formula  space group  theory  calculated maximum bandgap in the neighbourhood of the Fermi energy [eV]  calculated gap between the highest occupied and lowest unoccupied levels [eV]
tetragonal Cs2PdHgBr6  I4/mmm  DFT (PBEsol)  0.743  0.743